Simulation summary

According to MACE-MPA-0 (machine-learned potential), C6 Mo2 Si3 V1 [P3m1, trigonal] (remark: without LO-TO splitting) has a highest zone-center phonon frequency of 802 cm-1.

At the r²SCAN+D3(BJ)-ATM level, C2N2O6Se2 [C2/c] (remark: without LO-TO splitting) shows a highest zone-center phonon frequency of 1629 cm-1.

At the SOGGA level, CdCoO2 [P4/nmm] (remark: not the ground state; without LO-TO splitting) shows a highest zone-center phonon frequency of 527 cm-1.

At the PET-OMat-S (machine-learned potential) level, Al1 Fe5 Si4 [P4/mmm, tetragonal] (remark: without LO-TO splitting) shows a highest zone-center phonon frequency of 478 cm-1.